VCrO2 in R-3m, No. 166 was studied in DFT-PBEsol (remark: not the ground state), where its electronic DOS in a window of about ±0.2 eV centered on the Fermi energy equals 0.737 states/eV per atom, its average vF equals 2.713 10⁵ m/s, its electron spin polarization in an energy window around EF equals 10.88 % and its maximum local spin moment equals 2.142 μB.